1. amorphous CaMgSi2O6, reaction Ca-O + H2 → Ca-H + H-O of one molecule with one Ca-O bond, at one 2.31 Å bond picked for a low transition state, with the attacked Ca bonded to 6 O, and the leaving O to 1 Si and 2 Ca at angles of 108° and 132° to the bond, in the product: r²SCAN+rVV10 (remark: a learned potential made the glass; other bonds change too; the attacked bond doesn't fully break) distance from the attacked Ca to the leaving O 2.48 Å, distance from the attacked Ca to the molecule's attacking H 2.27 Å, distance from the molecule's attacking H to the transferred H 2.26 Å, distance from the leaving O to the transferred H 1.06 Å